First-principles data

At the transition-state theory with Eckart tunneling on ωB97M-V//ωB97X-D3(BJ) level, the gas-phase reaction HfI4 + Si(OH)(NH2)3 → Hf(OSi(NH2)3)I3 + HI (second reactant: a molecular model of a silanol on nitride; surface modeled: silicon nitride) (remark: not checked against measurements; another of the model's groups binds in the highest saddle, which may lie too low; overstated, as the saddle lies below the reactants) shows a log10 of the per-collision reaction probability at 100 °C in the high-pressure limit of -0.1, a log10 of the per-collision reaction probability at 200 °C in the high-pressure limit of -1.1, a log10 of the per-collision reaction probability at 300 °C in the high-pressure limit of -2.1 and a log10 of the per-collision reaction probability at 400 °C in the high-pressure limit of -2.8. According to transition-state theory on rev-vdW-DF2//r2SCAN+rVV10, the reaction Hf(NO3)4 → HfN4O12* (with its ring open) at a full inhibitor layer of bis(dimethylamino)dimethylsilane (bound by SiMe2(NMe2)2 → SiC4H12N* + C2H6N*; 1.3 per nm²) on clean W(110) (1.48 nm² cell, gas at 10 Pa) (remark: not checked against measurements; with estimated vibrations) has a log10 of the reactive uptake coefficient at 250 °C of 0.0. At the transition-state theory on optB88-vdW//r2SCAN+rVV10 level, the reaction PhSH → SPh* + H* (by S-H scission; PhSH = benzenethiol) on clean Mo(110) (1.12 nm² cell, gas at 10 Pa) (remark: r2SCAN+rVV10 missed its lab check on sticking probabilities; an upper limit; no saddle was found) shows a log10 of the reactive uptake coefficient at 250 °C of 0.0. At the transition-state theory on rev-vdW-DF2//r2SCAN+rVV10 level, the reaction N-H* + TiBr4 → N-TiBr3* + HBr on amorphous Si3N4 surface with 4.3 NH2 nm⁻² and 4.3 NH nm⁻² (1.16 nm² cell, gas at 10 Pa) (remark: this method missed its lab check on sticking probabilities; its edge-sharing tetrahedra may be unusually reactive; one patch of a glass that a learned potential made; the saddle may be that of another motion; the slab has a lower form) shows a log10 of the reactive uptake coefficient at 250 °C of -0.7. According to transition-state theory with Eckart tunneling on ωB97M-V//ωB97X-D3(BJ), the vapor-phase ligand metathesis of SiH3N(CH3)2 with SiH2I2 giving SiH3I and SiH2IN(CH3)2 (remark: not checked against measurements) has a log10 of the per-collision reaction probability at 100 °C in the high-pressure limit of -13.4, a log10 of the per-collision reaction probability at 200 °C in the high-pressure limit of -12.0, a log10 of the per-collision reaction probability at 300 °C in the high-pressure limit of -11.0 and a log10 of the per-collision reaction probability at 400 °C in the high-pressure limit of -10.3. According to transition-state theory with Eckart tunneling on ωB97M-V//ωB97X-D3(BJ), the gas-phase reaction Ru(dmbd)(CO)2 + C6H5OH → RuH(OC6H5)(dmbd)(CO)2 (second reactant: a molecular model of a phenolic hydroxyl; surface modeled: an oxidised carbon mask, or a resist; dmbd: 2,3-dimethylbutadiene) (remark: not checked against measurements; part of the path wasn't followed, so the barrier may be higher) has a log10 of the per-collision reaction probability at 100 °C in the high-pressure limit of -16.0, a log10 of the per-collision reaction probability at 200 °C in the high-pressure limit of -14.2, a log10 of the per-collision reaction probability at 300 °C in the high-pressure limit of -12.9 and a log10 of the per-collision reaction probability at 400 °C in the high-pressure limit of -12.0. At the transition-state theory on r2SCAN+rVV10 level, the reaction O-H* + Hf(NMe2)4 → O-Hf(NMe2)3* + HNMe2 (Hf(NMe2)4 = tetrakis(dimethylamido)hafnium) at a full inhibitor layer of trimethoxy(propyl)silane (bound by Si(nPr)(OMe)3 + H* → SiC5H13O2* + CH4O; 1.8 per nm²), less one molecule per cell, on O-terminated TiN(111) with 1 ML O on the sites of the next N layer and H on 1/3 of the O atoms (1.62 nm² cell, gas at 10 Pa) (remark: not checked against measurements; an upper limit; with estimated vibrations) shows a log10 of the reactive uptake coefficient at 250 °C of 0.0. At the transition-state theory with Eckart tunneling on ωB97M-V//ωB97X-D3(BJ) level, the addition reaction MoOF4 + SiH4 → Mo(SiH3)(OH)F4 in the gas phase (remark: not checked against measurements; may be far slower at low pressure) shows a log10 of the per-collision reaction probability at 100 °C in the high-pressure limit of -35.1, a log10 of the per-collision reaction probability at 200 °C in the high-pressure limit of -28.6, a log10 of the per-collision reaction probability at 300 °C in the high-pressure limit of -24.2 and a log10 of the per-collision reaction probability at 400 °C in the high-pressure limit of -21.1.